Calculated properties

Task: estimate the GGA-PBEsol result for Hf3Zr3C2N2 (space group R3) (1 + 1 superlattice) (remark: doubtful).
Answer: c 15.70 angstrom